Q: What does HISS give for V_P in zinc-blende GaP (net spin 0 μB at charge +1 and 1 μB at charge 0) (remark: one charge is never the lowest (negative U); such values missed their lab check)?
A: The vertical luminescence energy for conduction-band electron capture, initial defect charge +1 is 0.52 eV, the vertical excitation energy from the defect level to the CBM, initial charge state 0 is 1.40 eV, the Eem^vert (h⁺ capture, initial q = 0) is 1.14 eV and the Franck-Condon photoionization energy for hole release from charge +1 is 2.02 eV.

Q: What does rev-vdW-DF2//r²SCAN+rVV10 give for the reaction Zn(C2H5)2(g) + NH2* → NH(ZnC2H5)* + C2H6(g) (exchange with a surface group; the two bonds swap partners) at a surface Ga atom on otherwise hydrogen-covered GaN(0001) surface (H on three top atoms in four, a neighbouring Ga bears H, 1.05 nm² cell) (remark: not checked against measurements; the surface rearranged as it relaxed)?
A: The energy of adsorption before reaction, with negative values for bound states is -0.47 eV, the net reaction energy including product desorption, from separated reactants to separated products is -0.59 eV, the reaction energy ΔE, separated reactants → adsorbed products (before desorption) is -0.97 eV and the desorption energy of the gas-phase product is 0.38 eV.

Q: What does HSE06 give for Nb_Hf-V_O in monoclinic HfO2 in P21/c, #14 (charge -3, spin 1, on the O site with 3 Hf at a mean 2.08 Å, about C1 symmetry, nucleus: Nb with 4 O at 2.10 to 2.24 Å and 1 Hf at 2.78 Å, part of the defect and with the most spin) (remark: not checked against measurements; the ground state is unsure)?
A: The ⁹³Nb quadrupolar coupling constant (CQ) is -79.4 MHz and the nuclear quadrupole coupling asymmetry η is 0.64.

Task: estimate the r²SCAN+rVV10 result for the reaction O-AlMe2* + O3 → O-AlMe(OOOMe)* (oxidant's insertion; following O-H* + AlMe3 → O-AlMe2* + CH4; the grafted Al is bonded to one O and one OH of the surface) on hydroxylated α-cristobalite SiO2(101) with 4.9 single silanols per nm² (1.63 nm² cell) (remark: not checked against measurements; the surface has already gained unpaired spins).
Answer: energy of adsorption before reaction, with negative values for bound states -0.91 eV

Task: estimate the rev-vdW-DF2//r²SCAN+rVV10 result for the reaction HCl(g) → Cl(surface) + 1/2 H2(g) on Co(0001) surface carrying 1.6 adsorbed chlorine atoms per nm², with no termination before adsorption (0.63 nm² cell) (remark: r2SCAN+rVV10 missed its lab check).
Answer: mean energy of reaction for building up this coverage from zero -1.50 eV

Q: What does TASK on r²SCAN+rVV10 geometries give for a shorted capacitor of polar (Pca21) Hf0.5Zr0.5O2 (001) between Ti-ended TiN(111) electrodes (8 cation planes thick, ordered alloy, rock-salt TiN strained to fit the film, abrupt single-domain model, polarization counted from cubic fluorite, with 1/6 O removed for each outermost cation at its top interface, polarized away from the top interface) (remark: the same calculation in HSE06 missed its lab check; the film became distorted at an interface)?
A: The n-type SBH (polarization into the interface) is 0.49 eV.

Q: What does rev-vdW-DF2//r²SCAN+rVV10 give for the reaction MoOCl4 → MoOCl3* + Cl* (dissociative adsorption) on bare Cu(111) (0.88 nm² cell) (remark: r2SCAN+rVV10 missed its lab check on barriers; a higher saddle may lie on the way; the saddle covers only a later part of the step; the saddle covers only part of the step)?
A: The activation energy of the reverse reaction is 0.05 eV.

Q: What does PBEsol ΔSCF on r²SCAN+rVV10 geometries give for a C atom (bonded to 3 H and Pt; C-Pt 2.14 Å) of intact adsorbed Pt(MeCp)Me3 on Ru(0001), with a quarter layer of O in hcp hollows (2×2) (coverage 0.99 per nm²) (remark: its lab check passed, but had no case like this; partly dissociated, with a bond stretched by over 18%)?
A: The C 1s core-level binding energy relative to EF (calibrated against one experimental peak) is 283.41 eV.

Task: estimate the ωB97M-V//ωB97X-D3(BJ) result for the reaction of Ti(CH3O)2Cl2 with CH3OH to form Ti(CH3O)3Cl and HCl in the gas phase.
Answer: Eckart-barrier tunneling enhancement factor at the highest saddle point at 100 °C 1, Eckart-barrier tunneling enhancement factor at the highest saddle point at 200 °C 1, Eckart-barrier tunneling enhancement factor at the highest saddle point at 300 °C 1 and Eckart-barrier tunneling enhancement factor at the highest saddle point at 400 °C 1

Q: What does HISS give for an O vacancy with 2 F atoms added near the interface between SiO2 and the polar faces of GaN (1.4 Å into the amorphous SiO2 from interface 2, the N face, (000-1), of GaN against SiO2) (remark: one site in one model; includes a wider rearrangement of the stack; not checked against measurements)?
A: The ΔE_rxn for passivation at EF = (EC + EV)/2 of GaN (molecular F2 reservoir, negative = exothermic) is -6.92 eV and the passivation reaction energy (negative if exothermic) from 2 HF, releasing H2 (Fermi level at mid-gap of GaN) is -0.84 eV.

Task: estimate the PBEsol on HSE06 geometries result for C on O's site next to Ga on Al's site in α-Al2O3 in R-3c (charge 0, spin 1, about C1 symmetry, nucleus: Al with 5 O at 1.82 to 2.05 Å and 1 C at 2.13 Å, 2.13 Å from the atom with the most spin) (remark: the isotropic part lacks core polarization).
Answer: ²⁷Al Fermi contact coupling A_iso 34.8 MHz and axial part b of the aluminum-27 hyperfine interaction (A∥ = A_iso + 2b) 5.96 MHz

Q: What does LAK on r²SCAN geometries give for an In atom (bonded to 6 O; 2.69 Å from the defect) at interstitial H (charge -1; as a hydroxyl; nearest metals Zn at 2.3 Å, In at 2.5 Å, Zn at 2.5 Å, In at 2.7 Å and In at 3.0 Å) in amorphous InGaZnO_x (In/Ga/Zn molar ratio 3/1/1) (remark: such values missed their lab check, which had only other elements; a learned potential made the glass; metals trap two of the electrons, and in HSE06 such forms are almost never as stable as charge +1)?
A: The C_Q(¹¹⁵In) is -153 MHz.